Computed values

Task: estimate the TM result for a Mo_{W}× center in orthorhombic Mo₃W₂Nb (Cmmm) (periodic cell with 36 atoms).
Answer: density of states N(E) averaged over approximately EF ± 0.4 eV 0.481 states/eV per atom

Q: What does hybrid DFT (HSE06) give for an In_{Ag} center (next to 5 Ag and 5 Sc) in tetragonal Ag₃AuSc₂ (P4mm) (1 out of 12)?
A: The density of states N(E) averaged over approximately EF ± 0.4 eV is 0.252 states/eV per atom.